{"formula": "*CH₃CH → *CH₃C + *H over Mo(111)", "xc": "r2SCAN+rVV10//rev-vdW-DF2", "remark": "not checked against measurements", "reaction energy with each species adsorbed separately [eV]": -0.70}
{"formula": "elementary step cyclo[C(CH₂CH₂)CH(O)CHCHCHCH]* → cyclo[C(CH₂CH)CH(O)CHCHCHCH]* + H* on the Ru(101̄1) surface", "xc": "r2SCAN+rVV10//rev-vdW-DF2", "remark": "not checked against measurements", "reaction energy with each species adsorbed separately [eV]": -0.40}
{"formula": "a-Si₂N₂O surface with 1.7 NH₂ nm⁻², 3.4 OH nm⁻² and 3.4 NH nm⁻²", "case": "reaction O-H* + MoOCl4 → O-MoCl4(OH)*, 1.18 nm² cell", "xc": "r2SCAN+rVV10", "remark": "not checked against measurements; its edge-sharing tetrahedra may be unusually reactive; one patch of a glass that a learned potential made; the product is barely a minimum; the slab has a lower form", "reaction energy to the adsorbed products, relative to the separated reactants [eV]": -0.41}
{"formula": "amorphous Ta2O5 with 4.7 OH per nm²", "case": "reaction Ru(tmm)(CO)3 → Ru(tmm)(CO)2* + CO (Ru(tmm)(CO)3 = tricarbonyl(trimethylenemethane)ruthenium) at a full inhibitor layer of trimethoxy(propyl)silane (bound by Si(nPr)(OMe)3 + H* → SiC5H13O2* + CH4O; 1.6 per nm²), less one molecule per cell,, 1.27 nm² cell", "xc": "HSE06-D3(BJ)//r2SCAN+rVV10", "remark": "not checked against measurements; one patch of a glass that a learned potential made; the slab has a lower form", "reaction energy to the adsorbed products, relative to the separated reactants [eV]": 0.44, "ΔE_rxn (separated reactants → separated products) [eV]": 0.67}